{"compound": "H/Si0.5Ge0.5(100)-(2×1) at a coverage of one H on each dimer atom", "system": "etch step (*Ge)(*GeH)(*Si)SiF + HF(g) + H2O(g) → (*GeH)(*Si)SiF2 + *GeH + H2O(g) (HF breaking the Si-Ge back bond, with H2O as the proton's relay), at the Si that starts bonded to F at 1.61, Si at 2.36, Ge at 2.39 and Ge at 2.46 Å, whose 2.39 Å bond breaks, 1.22 nm² cell", "method": "rev-vdW-DF2//r²SCAN+rVV10", "remark": "r2SCAN+rVV10 missed its lab check on barriers; a higher saddle may lie on the way; one random arrangement of the alloy; the saddle covers only a later part of the step", "activation barrier (from the adsorbed state) [eV]": 1.05, "transition-state energy (relative to the separated reactants) [eV]": 0.21}
{"compound": "amorphous Si3N4 with 4.3 NH2 and 4.3 NH per nm²", "system": "reaction N-H* + HfCp2Cl2 → N-Hf(C5H5)2Cl* + HCl (HfCp2Cl2 = dichlorobis(cyclopentadienyl)hafnium), 1.16 nm² cell", "method": "optB88-vdW//r²SCAN+rVV10", "remark": "r2SCAN+rVV10 missed its lab check on barriers; its edge-sharing tetrahedra may be unusually reactive; one patch of a glass that a learned potential made; the adsorbed and transition states count from slightly different forms of the surface; the slab has a lower form", "activation barrier (from the adsorbed state) [eV]": 0.96}
{"compound": "mono-H-terminated Si(111), one H per top-layer Si", "system": "etch step (*Si)SiH2F → *SiF + SiH2(g) (SiH2 leaving), 1.15 nm² cell", "method": "HSE06-D3(BJ)//r²SCAN+rVV10", "remark": "r2SCAN+rVV10 missed its lab check on barriers; the products lie above the transition state; the saddle covers only part of the step", "activation barrier [eV]": 2.59}
{"compound": "amorphous Zr2Al2O7", "system": "reaction Zr-O + H2O → Zr-OH + H-O of one molecule with one Zr-O bond, at one 2.06 Å bond picked as typical, with the attacked Zr bonded to 8 O, and the leaving O to 3 Zr at angles of 111° and 121° to the bond", "method": "rev-vdW-DF2 on r²SCAN+rVV10 geometries", "remark": "barely checked against measurements; a learned potential made the glass; other bonds change too; probably about 0.2 eV too low, to judge by coupled cluster on molecules; the search is unsure in glasses with a metal; the highest of 2 saddles; includes the molecule's move from another atom, where it may react more easily; the attacked bond doesn't fully break; a higher saddle may lie on the way", "activation barrier (from the molecule's lowest state beside the bond) [eV]": 1.20}
{"compound": "amorphous Al2O3 surface with an F coverage of 7.2 nm⁻²", "system": "ligand transfer F* + Sn(acac)2 → acac* + SnF(acac), which hands acac to a top Al atom (originally bonded to 2 O and 2 F), 1.11 nm² cell", "method": "HSE06-D3(BJ)//r²SCAN+rVV10", "remark": "r2SCAN+rVV10 missed its lab check on barriers; a higher saddle may lie on the way; one patch of a glass that a learned potential made; the surface is metastable, as it has a lower form", "activation barrier (from the adsorbed state) [eV]": 0.78, "transition-state energy (relative to the separated reactants) [eV]": -1.45, "reverse barrier (from the adsorbed products) [eV]": 0.83, "overall barrier (largest rise from any state to a later one, desorption included) [eV]": 1.44}
{"compound": "hydroxylated α-cristobalite SiO2(101) (4.9 OH/nm², single silanols)", "system": "etch step (*O)3Si(SH) + HCl(g) → (*O)2SiCl(SH) + *OH (HCl breaking the Si-O back bond), 1.63 nm² cell", "method": "HSE06-D3(BJ)//r²SCAN+rVV10 with a CCSD(T) cluster correction", "remark": "r2SCAN+rVV10 missed its lab check on barriers", "activation barrier (from the adsorbed state) [eV]": 1.95, "transition-state energy (relative to the separated reactants) [eV]": 1.52, "reverse barrier [eV]": 0.47}
{"compound": "(2×1)-reconstructed Ge(100) surface with one OH/H pair on every dimer and all OH on the same side of the row", "system": "etch step (*Ge)2(*GeH)Ge(OH) + HCl(g) → (*Ge)2(*GeH)GeCl + H2O(g) (HCl replacing OH), at the Ge that starts bonded to O at 1.80, Ge at 2.44, Ge at 2.45 and Ge at 2.52 Å, whose 1.80 Å bond breaks, 1.28 nm² cell", "method": "HSE06-D3(BJ)//r²SCAN+rVV10", "remark": "r2SCAN+rVV10 missed its lab check on barriers; a higher saddle may lie on the way; the saddle covers only a later part of the step", "activation barrier (from the start of the path) [eV]": 0.08, "transition-state energy (relative to the separated reactants) [eV]": -0.57, "overall barrier (largest rise from any state to a later one, desorption included) [eV]": 0.58}
{"compound": "AlN(0001) surface terminated by NH2 on three quarters of the top Al and by NH3 on the remaining quarter", "system": "reaction N-H* + Mo(MeCp)(CO)2(NO) → N-Mo(CO)2(NO)* + MeCpH (Mo(MeCp)(CO)2(NO) = dicarbonyl(methylcyclopentadienyl)(nitrosyl)molybdenum), 1.00 nm² cell", "method": "HSE06-D3(BJ)//r²SCAN+rVV10", "remark": "r2SCAN+rVV10 missed its lab check on barriers; a higher saddle may lie on the way; the polar slab has an unscreened field", "activation barrier (from the adsorbed state) [eV]": 2.97, "transition-state energy (relative to the separated reactants) [eV]": 2.24}
{"compound": "non-crystalline InGaZnO4", "system": "reaction In-O + H2O → In-OH + H-O of one molecule with one In-O bond, at one 2.13 Å bond picked for a low transition state, with the attacked In bonded to 5 O, and the leaving O to 1 Ga and 2 In at angles of 94° and 120° to the bond", "method": "r²SCAN+rVV10", "remark": "barely checked against measurements; a learned potential made the glass; other bonds change too; probably about 0.2 eV too low, to judge by coupled cluster on molecules; the search is unsure in glasses with a metal; includes the molecule's move from another atom, where it may react more easily; the attacked bond doesn't fully break", "activation barrier (from the molecule's lowest state beside the bond) [eV]": 0.80}
{"compound": "Mo(110) with 3.6 Cl/nm² on the terrace", "system": "etch step *MoOCl2 + *Cl → MoOCl3(g) (the Mo is an adatom, and takes Cl from the terrace), 1.12 nm² cell", "method": "RPBE//r²SCAN+rVV10", "remark": "not checked against measurements; a higher saddle may lie on the way; the saddle may be that of another motion", "activation barrier [eV]": 0.87}
{"compound": "amorphous HfO2 with 6.7 OH per nm²", "system": "reaction O-H* + HfCp2Me2 → O-Hf(C5H5)Me2* + CpH (HfCp2Me2 = bis(cyclopentadienyl)dimethylhafnium), 1.19 nm² cell", "method": "r²SCAN+rVV10", "remark": "this method missed its lab check on barriers; one patch of a glass that a learned potential made", "activation barrier (from the adsorbed state) [eV]": 1.19, "transition-state energy (relative to the separated reactants) [eV]": -0.03}
{"compound": "bare tungsten(110)", "system": "reaction MoOCl4 → MoOCl3* + Cl* at a full inhibitor layer of 3-hexyne (bound by hexyne → C6H9* + ½ H2; 3.4 per nm²), 1.48 nm² cell", "method": "r²SCAN+rVV10", "remark": "not checked against measurements; its electronic state is in doubt; the adsorbed precursor is ionized, so this holds only at about one per cell", "activation barrier (from the adsorbed state) [eV]": 1.22}
{"compound": "bare rutile SnO2(110) slab", "system": "etch step HBr(g) → Br (on 1 Sn) + H (on 1 O) (HBr splitting its H-Br bond, starting over Sn and O), 1.29 nm² cell", "method": "r²SCAN+rVV10", "remark": "not checked against measurements; no saddle was found; sensitive to the slab's thickness", "activation barrier (from the start of the path) [eV]": 0.00}
{"compound": "GaN(0001), with OH on three in four of the top Ga atoms and H2O on the rest", "system": "reaction O-H* + SiMe3(NMe2) → O-SiMe3* + HNMe2 (SiMe3(NMe2) = (dimethylamino)trimethylsilane), 1.05 nm² cell", "method": "rev-vdW-DF2//r²SCAN+rVV10", "remark": "r2SCAN+rVV10 missed its lab check on barriers; the polar slab has an unscreened field; the saddle may be that of another motion; the slab has a lower form", "activation barrier (from the adsorbed state) [eV]": 1.36, "transition-state energy (relative to the separated reactants) [eV]": 0.78}